DFT results

* Sb2O3 (P2_1/c), -3.6% biaxial strain parallel to (010): DFT-LDA computed E_g^dir 2.198 eV [observed: unstrained Sb2O3 (orthorhombic, Pccn): optical gap 3.3 eV]